## NiUSe3 (Pnma)
r2SCAN results
E_form: -1.04 eV per atom